Calculated properties

Task: estimate the DFT-r2SCAN result for an In atom (bonded to 6 O; 3.11 Å from the defect) at interstitial H (charge -1; as H on metal; nearest metals In at 1.9 Å, In at 2.0 Å, In at 2.8 Å, In at 2.8 Å and In at 3.1 Å) in In2O3 in the amorphous phase (remark: such values missed their lab check, which had only other elements; a learned potential made the glass; usually not the lowest form at this charge; includes a lasting rearrangement of the glass).
Answer: ¹¹⁵In NMR quadrupolar coupling parameter C_Q 144 MHz and electric-field-gradient (EFG) asymmetry η 0.75

Task: estimate the r2SCAN+rVV10 result for polar orthorhombic (Pca21) HfO2 with Ti on 6.25% of the cation sites (stress-free, one quasi-random Hf30Ti2O64 cell, single domain, axis 1 the long one and 3 along the polarization as counted from fluorite) (remark: not checked against measurements).
Answer: piezoelectric stress coefficient e33 -1.55 C m⁻², piezoelectric stress coefficient e31 -2.16 C m⁻², piezoelectric stress coefficient e32 -1.74 C m⁻², piezoelectric stress coefficient e15 -0.38 C m⁻² and piezoelectric stress coefficient e24 0.65 C m⁻²

Q: What does DFT-PBEsol give for the band of the twist of GeH2 bonded to Ge and Si (one mode per cell) at the reacting site after the step Ge2H6(g) → Ge2H5* + H* (at neighbouring atoms of two dimers in one row (bare Si and bare Si)) on bare silicon (001) surface with a 2×1 reconstruction (supercell cross-section 2.4 nm²) (remark: not checked against measurements; the product may have lower forms; rough, from few k-points)?
A: The IR band intensity per simulation cell (sum over both field directions parallel to the surface) is 47 km/mol.

Q: What does RPBE//r2SCAN+rVV10 give for the etch reaction 1/2 Ga2O3(s) + 3 CH3OH(g) → Ga(OCH3)3(g) + 1.5 H2O(g) of Ga2O3 bulk (C2/m) (remark: only r2SCAN+rVV10 has a lab check's verdict)?
A: The ΔE_overall per atom removed is 1.03 eV.

Q: What does r2SCAN+rVV10 with HSE06 band edges + a hydrogenic model with r2SCAN's band mass give for a lanthanum-for-germanium substitution (LaGe) in α-germanium selenide (remark: less sure for a partly filled d or f shell; this method missed its lab check)?
A: The (+1/0) level relative to the valence band maximum is 1.35 eV and the (+1/0) level's depth below the conduction band minimum is 0.01 eV.

Q: What does HSE06-D3(BJ)//r2SCAN+rVV10 give for the ligand transfer F* + AlCl(CH3)2 → Cl* + AlF(CH3)2, which hands Cl to a top Zr atom (originally bonded to 5 F and 3 O) on fluorinated m-ZrO2(-111) with 18.0 F/nm² (1.33 nm^2 surface supercell) (remark: not checked against measurements; the starting site has a lower form; the surface is metastable, as it has a lower form)?
A: The adsorption energy E_ads prior to reaction, with negative values for exothermic adsorption is -1.60 eV, the reaction energy before product desorption, relative to the separated reactants is -1.46 eV and the ΔE (separated reactants → separated products, most stable surface structure found) is 0.13 eV.

Q: What does RPBE//rev-vdW-DF2 give for the reaction Rh(acac)(cod)* + O* → Rh(CH3C(O)CHC(CH2)O)(cod)* + OH* on Rh(111) (acac: acetylacetonate, cod: 1,5-cyclooctadiene)?
A: The E_act vs. separately adsorbed reactants is 1.06 eV.

Q: What does HSE06 on r2SCAN+rVV10 geometries give for monoclinic ZrO2, space group P21/c, doped with boron (12.5% of cation sites) and containing 3.12% compensating oxygen vacancies (zero stress, one Zr28B4O62 special quasirandom structure (SQS)) (remark: not checked against measurements)?
A: The calculated VBM–CBM gap (counting any defect levels) is 5.30 eV.